According to r2SCAN+rVV10, Fr2 Po4 Rb1 Ta1 [I-42m, tetragonal] has an electron density-of-states effective mass of 1.1 m_0, a 300 K effective density of conduction-band states NC of 2.9e+19 cm^-3, an E_CB2 − E_CB1 of 0.00 eV, a hole effective mass mh* of 1.0 m_0, a valence band DOS mass of 1.6 m_0 and an effective density of states for holes at T = 300 K of 5.1e+19 cm^-3. According to r2SCAN, the titanium tin arsenide Ti6Sn2As [P-62m, hexagonal] has a ratio of absorption cross-section to particle volume for a small sphere suspended in water at wavelengths of 400 to 700 nm of 16 μm²/μm³ and a ratio of absorption cross-section to particle volume for a small sphere suspended in water at wavelengths of 700 to 1350 nm of 4.5 μm²/μm³. At the r2SCAN+U level, Al1 Mn1 O5 P1 [P21/c, monoclinic] shows a maximum sphere-projected spin moment of 4.23 μB, a mean spin splitting ⟨ΔEs⟩ of the filled bands (topmost 1 eV) of 0.002 eV, an average spin splitting within 1 eV above the conduction band minimum of 0.003 eV and a ΔE (lowest non-altermagnetic order minus lowest altermagnetic order) of 0.0 meV per magnetic atom. According to r2SCAN, TlGe3TaO9 [P-6c2] has a Ta-site Vzz of -5.41 ×10²¹ V/m², a η of the EFG at Ta of 0.00, a size of the Ta NMR quadrupolar coupling CQ of 415 MHz and a highest Ta NQR frequency of 88.9 MHz.